First-principles data

bare α-Al2O3 (0001) substrate, surface Al atom (bonded to 3 O, and to C of the adsorbate; 0.6 Å above the adsorbate-free surface's top heavy atom) beside reacted GaEt3 (split into C4H10Ga (on Al and O) and C2H5 (on Al)), coverage 0.73 per nm² by PBEsol ΔSCF on r2SCAN+rVV10 geometries (remark: its lab check passed, but had no case like this; other products may be lower) → Al 2p3/2 BE shift from the substrate signal -0.91 eV